one adsorbed ruthenium atom on a dimerized Si(100)-(2×1) surface whose dimer atoms each carry a single hydrogen atom | r²SCAN+rVV10 (remark: functionals disagree on its spin) | shortest distance to an Si atom at the transition state of the lowest-barrier hop 2.26 angstrom | height h at the TS of the most favorable hop, above the top atom of the clean surface -1.66 angstrom | q_Bader(TS), lowest-barrier hop -0.65 e | absolute Hirshfeld spin moment of the adatom at the saddle point of the easiest hop 1.41 Bohr magnetons